- (001)-oriented orthorhombic ordered Cd0.5Hg0.5Te surface [No. 62], film thickness 12.0 Å: r²SCAN (remark: doubtful: it includes the strain energy of another functional's geometry) surface energy 0.3 J/m2
- monoclinic rubidium arsenide (Rb3As2) [No. 15], (110) surface plane, film thickness 6.3 Å: N12 (remark: doubtful: it includes the strain energy of another functional's geometry) surface energy 0.1 J/m2
- monoclinic scandium telluride (Sc2Te3) [No. 12], (010) surface plane, film thickness 6.1 Å: HSE surface energy 0.4 J/m2
- (11-20)-oriented trigonal intermetallic Cu2Al3 surface [No. 164], film thickness 8.2 Å: HISS (remark: doubtful: it includes the strain energy of another functional's geometry) surface energy 1.0 J/m2
- monoclinic zinc molybdenum oxide (ZnMoO4) [No. 14], (010) surface plane, film thickness 10.2 Å: HSE surface energy 0.3 J/m2
- tetragonal strontium lead telluride (Sr3PbTe4) [No. 123], (110) surface plane, film thickness 9.8 Å: GGA-PBEsol surface energy 0.3 J/m2
- (110)-oriented tetragonal intermetallic Rh4NiIn5 surface [No. 123], film thickness 4.4 Å: r²SCAN surface energy 1.3 J/m2
- (110)-oriented orthorhombic PbSn2S2Se surface [No. 36], film thickness 11.3 Å: GGA-PBEsol (remark: doubtful: the cell's symmetry or starting geometry may have kept it from a lower structure) surface energy 0.2 J/m2
- monoclinic iron cobalt antimonide (FeCoSb4) [No. 10], (110) surface plane, film thickness 11.2 Å: r²SCAN (remark: doubtful: it includes the strain energy of another functional's geometry) surface energy 0.9 J/m2
- CoNi2Cu [R-3m], (11-20) surface, 4.9 Å film: PBEsol+SOC (remark: doubtful: it includes the strain energy of another functional's geometry) surface energy 2.5 J/m2
- TiTaO4 [P2/c], (010) surface, 5.6 Å film: PBEsol+SOC (remark: doubtful: it includes the strain energy of another functional's geometry) surface energy 1.0 J/m2
- hexagonal calcium palladium germanide (Ca6Pd2Ge) [No. 189], (10-10) surface plane, film thickness 6.7 Å: BEEF-vdW (remark: doubtful: it includes the strain energy of another functional's geometry) surface energy 0.6 J/m2
- (0001)-oriented rhombohedral intermetallic Ag2Cu3 surface [No. 166], film thickness 10.7 Å: GGA-PBEsol surface energy 0.9 J/m2
- (100)-oriented tetragonal intermetallic GaSnBi surface [No. 107], film thickness 12.0 Å: PET-OMat-S (machine-learned potential) surface energy 0.3 J/m2
- orthorhombic zinc oxide (ZnO) [No. 61], (001) surface plane, film thickness 8.4 Å: optB88-vdW (remark: doubtful: it includes the strain energy of another functional's geometry) surface energy 1.5 J/m2
- (100)-oriented monoclinic intermetallic Pd8CuIn2 surface [No. 12], film thickness 20.0 Å: GGA-PBEsol surface energy 1.6 J/m2
- MgYAu4Zn2 [R-3m], (11-20) surface, 6.7 Å film: BEEF-vdW (remark: doubtful: it includes the strain energy of another functional's geometry) surface energy 0.9 J/m2
- (010)-oriented orthorhombic intermetallic TiCo6Al5 surface [No. 65], film thickness 12.0 Å: HSE (remark: doubtful: it includes the strain energy of another functional's geometry) surface energy 2.1 J/m2
- (010)-oriented orthorhombic intermetallic TiTa2Mo surface [No. 71], film thickness 6.9 Å: r²SCAN surface energy 2.5 J/m2
- (010)-oriented monoclinic ordered CaS0.8Se0.2 surface [No. 12], film thickness 4.0 Å: r²SCAN surface energy 0.8 J/m2
- TaMo [C2/m], (100) surface, 4.0 Å film: PET-MAD-S 1.6 (machine-learned potential) surface energy 3.0 J/m2
- (001)-oriented monoclinic Bi3Te2Se2 surface [No. 12], film thickness 14.8 Å: PET-OMat-S (machine-learned potential) surface energy 0.1 J/m2
- (100)-oriented tetragonal Na2ZnSiSe4 surface [No. 82], film thickness 6.7 Å: PET-MAD-S 1.6 (machine-learned potential) surface energy 0.3 J/m2
- (100)-oriented tetragonal AcZnAsO surface [No. 129], film thickness 6.2 Å: MACE-MPA-0 (machine-learned potential) surface energy 0.8 J/m2
- (100)-oriented orthorhombic Zn2GaNO2 surface [No. 36], film thickness 4.8 Å: HSE surface energy 0.9 J/m2
- (001)-oriented monoclinic MgSnSi2O6 surface [No. 15], film thickness 10.3 Å: SevenNet-l3i5 (machine-learned potential) surface energy 0.6 J/m2
- Hf5NbIn2 [I4/mmm], (100) surface, 4.3 Å film: HSE (remark: doubtful: it includes the strain energy of another functional's geometry) surface energy 1.6 J/m2
- (100)-oriented tetragonal Cs2TeCl4Br2 surface [No. 139], film thickness 7.5 Å: r2SCAN+D4 surface energy 0.1 J/m2
- (100)-oriented orthorhombic ordered Ge2.5Si1.5C surface [No. 44], film thickness 7.2 Å: HSE (remark: doubtful: it includes the strain energy of another functional's geometry) surface energy 1.1 J/m2
- orthorhombic titanium niobium germanide (Ti2NbGe6) [No. 21], (001) surface plane, film thickness 6.7 Å: HSEsol (remark: doubtful: it includes the strain energy of another functional's geometry) surface energy 2.0 J/m2
- orthorhombic sodium osmium oxide (NaOsO3) [No. 62], (100) surface plane, film thickness 5.4 Å: r2SCAN+rVV10 (remark: doubtful: it includes the strain energy of another functional's geometry) surface energy 1.4 J/m2
- orthorhombic lanthanum scandium oxide (La3ScO6) [No. 38], (010) surface plane, film thickness 4.7 Å: HSE (remark: doubtful: the cell's symmetry or starting geometry may have kept it from a lower structure) surface energy 2.0 J/m2